* silanol-terminated SiO₂ (α-cristobalite, (101) face) with 4.9 single ≡Si–OH sites per nm², Sb atom (in HIOSb; bonded to O and I, and to O of the surface) of the adsorbed product of the step O-SbI2* + H2O → O-SbI(OH)* + HI (earlier: SbI3 binds at O-H and loses I as HI), areal coverage of 0.61 per square nanometer: PBEsol ΔSCF on r2SCAN+rVV10 geometries (remark: not checked against measurements; the product may have lower forms; less sure, as electrons probably drifted into a level that the hole pulls down) EB(Sb 3d5/2) − EB(Sb 3d5/2 of Sb bonded to 3 I in gas-phase SbI₃) 0.19 eV